First-principles data

Formula & Symmetry & System & Method & Remark & DOS near E$_{F}$ (about ±0.2 eV) [states/eV per atom] \\
\hline
ordered GaP$_{0.2}$Sb$_{0.8}$ & P4/mmm, #123 & at 6 GPa & r²SCAN+D4 & doubtful & 0.390 \\